Crystal  System  Theory  Remark  log10[uptake rate on Ru(0001) / uptake rate on Si3N4] at 150 °C  log10[uptake rate on Ru(0001) / uptake rate on Si3N4] at 250 °C  log10[uptake rate on Ru(0001) / uptake rate on Si3N4] at 350 °C
clean Ru(0001) vs. a-Si3N4, σ(NH2) = 4.3 nm⁻², σ(NH) = 4.3 nm⁻²  initial uptake of tetrakis(dimethylamido)titanium after the inhibitor aniline (100 Pa; a layer with a one-molecule gap in each cell wherever it stays), precursor at 10 Pa  transition-state theory on optB88-vdW//r²SCAN+rVV10 (no better than guessing on published processes)  r2SCAN+rVV10 missed its lab check on sticking probabilities; first steps on ideal surfaces, not a film's selectivity; one patch of a glass that a learned potential made; the slab has a lower form; this approach missed its lab check on selectivity; uptake on Ru(0001) may be too high  1.1  2.4  3.3